TaAg3 [P4/mmm] / PBEsol / density of states within about 0.4 eV of the Fermi level 0.570 states/eV per atom